Calculated properties

DFT (r2SCAN) gives BaSrCa2Ni (No. 123) a maximum ρλ over the transport axes of 34.1 ×10⁻¹⁶ Ω m² and a transport spin polarization Pt of -3 %. r2SCAN+rVV10 gives BaCrTe3 (No. 57) a Te 5p orbital occupancy per atom of 4.7 and an occupied Te 5p band center relative to the Fermi level of -2.78 eV. r2SCAN+rVV10 gives La6Bi3SbAs2 (No. 12) a density of states at the Fermi level with spin-orbit coupling of 0.14 per eV per atom. DFT (r2SCAN) gives YZrMo4 (No. 216) a mean Bader basin volume V_Bader of Y of 14.6 Å^3, a mean Bader basin volume V_Bader of Zr of 15.9 Å^3 and a mean Bader basin volume V_Bader of Mo of 20.8 Å^3. DFT (r2SCAN) predicts that Mn2CoB2 (P4/mbm) has an abs(CQ) for Co of 11.1 MHz, a highest nuclear quadrupole resonance frequency of cobalt of 2.38 MHz, a Vzz(B) of -0.24 ×10²¹ V/m², an asymmetry parameter η of the B EFG tensor of 0.27, an abs(CQ) for B of 0.232 MHz and a highest nuclear quadrupole resonance frequency of boron of 0.117 MHz. DFT (r2SCAN) predicts that Cu6FeTiSe8 (No. 111) has a magnetization M of 0.1 μB per atom. DFT (r2SCAN) predicts that YCu (No. 63) has a N(EF) of 0.83 per eV per atom. r2SCAN+U predicts that Li3Mn5Cr3O16 (No. 8) has a spin splitting between the valence band edges of 0.24 eV and a fully spin-polarised energy range at the bottom of the conduction band of 0.48 eV. DFT (r2SCAN) predicts that Hf3Ir2In3 (P-62m) has a computed energy gap including spin-orbit interaction of 0.00 eV. DFT (r2SCAN) predicts that LiAgPuF6 (No. 163) has a cell volume per atom of 15 Å³/atom. DFT (r2SCAN) gives LiHfF5 (No. 15) a valence-band separation Ev1 − Ev2 of 0.00 eV. r2SCAN+rVV10 shifted to the HSE06 gap predicts that C6H6N2O8U (Pc) has an index of refraction at 589 nm along a principal axis tilted 40° from a of 1.74, an index of refraction along b at a wavelength of 589 nm of 1.82 and a n(589 nm) at 31° from c of 1.86. r2SCAN+U+rVV10 gives CdI2-type VI2 (P-3m1) a rate of change of the band gap with pressure of -43.0 meV/GPa, a computed V(dE_g/dV) of 0.79 eV, a computed slope of the minimum direct gap vs. ln(V/V0) of 0.48 eV, a logarithmic derivative of the magnetic moment with respect to volume of 0.05 and a bulk modulus (K) of 18.4 GPa. Experiment gives VI2 (P-3m1) a bulk modulus of 27.4 GPa. DFT (r2SCAN) predicts that CuCoGeS4 (No. 74) has a Cu 3d orbital occupancy per atom of 9.7, a centroid of the occupied Cu 3d PDOS (E_VBM = 0) of -2.20 eV, a Co 3d orbital occupancy per atom of 7.7, a centroid of the occupied Co 3d PDOS (E_VBM = 0) of -2.05 eV, a Ge 4s orbital occupancy per atom of 1.3 and a centroid of the occupied Ge 4s PDOS (E_VBM = 0) of -9.63 eV. r2SCAN+U gives BiFeTaO6 (No. 102) a Bi 6s orbital occupancy per atom of 1.5, an occupied Bi 6s band center relative to the Fermi level of -8.65 eV, a Bi 6p orbital occupancy per atom of 1.1, an occupied Bi 6p band center relative to the Fermi level of -4.99 eV, a Fe 3d orbital occupancy per atom of 5.6 and an occupied Fe 3d band center relative to the Fermi level of -6.59 eV. DFT (r2SCAN) gives BaRh2GaGe (No. 107) a formation energy per atom of -0.8 eV atom⁻¹. DFT (r2SCAN) predicts that V3Mn8In (No. 156) has a formation energy per atom of 0.1 eV atom⁻¹. r2SCAN shifted to the HSE06 gap predicts that Na2HgF4 (No. 141) has a refractive index perpendicular to the c axis at 589 nm of 1.57 and a nc(589 nm) of 1.52. DFT (r2SCAN) gives ScHf2Co3 (No. 123) a Js of 0.26 T and a spin polarization ratio at the Fermi level of 67 %. r2SCAN+U+rVV10 predicts that Tl2HgMnBr6 (No. 2) has a magnitude of the spin contribution to the manganese magnetic moment in the presence of SOC of 4.49 Bohr magnetons. DFT (r2SCAN) gives La3AgAu (No. 63) a mean Bader charge on lanthanum atoms of 1.01 e, a mean Bader charge on silver atoms of -1.29 e and a mean Bader charge on gold atoms of -1.73 e. r2SCAN+rVV10 gives KAuZrTe3 (No. 11) an abs(CQ) for Zr of 19.8 MHz and a highest nuclear quadrupole resonance frequency of zirconium of 5.89 MHz. DFT (r2SCAN) gives Ir3Ge2P2 (No. 14) a R at λ = 450 nm of 47 %, a R at λ = 550 nm of 46 %, a R at λ = 633 nm of 45 % and a R at λ = 650 nm of 45 %. r2SCAN+U predicts that CsGdMnO3 (Cmcm) has a rate of change of the band gap with pressure of 141 meV/GPa, a computed V(dE_g/dV) of -5.18 eV, a computed slope of the minimum direct gap vs. ln(V/V0) of -0.56 eV, a logarithmic derivative of the magnetic moment with respect to volume of 0.04 and a bulk modulus (K) of 36.8 GPa.